Computed values

Crystal  System  Method  Remark  Thermodynamic charge-state transition energy (+1/-1) measured from the valence band top of 4H-SiC [eV]
Sb on Si's site near the interface of SiO2 on the polar faces of 4H-SiC  1.3 Å into the 4H-SiC from interface 2, the C face, (000-1), of 4H-SiC against SiO2, at a site bonded to 4 C  HISS  one site in one model; includes a wider rearrangement of the stack; not converged with the cell's size; the same calculation in HSE06 missed its lab check  2.67